DFT results

Mg5Zr2Rh3 (P4/mmm) was studied in r2SCAN meta-GGA, where its bulk modulus B equals 65 GPa.
Ta5Ni21Pt5Te10 (I4) was studied in r2SCAN meta-GGA, where its bulk modulus B equals 70 GPa.
Within r2SCAN+U+rVV10, FeO (ferrous oxide) (I4/mmm) is found to have a bulk modulus B of 163 GPa. In the lab, FeO (cubic wustite, Fm-3m) shows a bulk modulus of 149 GPa (298 K, isothermal, nonstoichiometric Fe_xO with x = 0.90-0.98, fitted with pressure derivative 3.5, hydrostatic X-ray compression).
Within DFT (PBEsol), CoNiSi2 (P2_1) is found to have a bulk modulus B of 226 GPa.